Calculated properties

## Mg2CdPbF8 (I4/mmm)
PET-MAD-S 1.6 (machine-learned potential) results
remark: doubtful: the cell and its end members may not have kept one structure
E_mix (ref. MgCdF4 and MgPbF4, both P4/mmm): 18.72 meV atom⁻¹